At the hybrid DFT (HSE06) level, HgCd<sub>2</sub>O<sub>3</sub> (Imm2) shows a calculated minimum direct energy gap of 0.334 eV.